Simulation summary

According to GGA-PBEsol, Mg2GeSiSb4 in I-4, No. 82 has a formation energy of -0.03 eV per atom.

According to DFT-LDA, ScHf3Nb2 in P-62m (on the lattice of ScHf3Zr2) has a density of states within about 0.2 eV of the Fermi level of 1.352 states/eV per atom.